Q: What does r2SCAN give for tetragonal Pd2ZnIn2 in P4/mbm?
A: The cell length a is 6.923 Å, the unit-cell parameter c is 3.755 Å, the ρ_calc is 9.372 g cm⁻³, the average nearest-neighbour interatomic distance is 2.651 Å and the shortest interatomic contact is 2.634 Å.

Task: estimate the r2SCAN result for Mo substituting for Mg (site 2 of 2) in clinopyroxene MgGeO3 in C2/c (12.5% Mo).
Answer: cell length a 9.635 Å, lattice parameter b 8.968 Å, unit-cell parameter c 5.227 Å, mean dopant–neighbour distance over the 6 closest atoms 2.136 Å and per-atom volume change ΔV/V0 1.949 %